DFT results

Compound, Symmetry, System, Method, Electronic DOS in a window of about ±0.2 eV centered on the Fermi energy [states/eV per atom]
tetragonal AgSb₂PSe₂, I4̄m2, lattice parameters set to AgIn₂PSe₂ values, DFT-r2SCAN, 0.400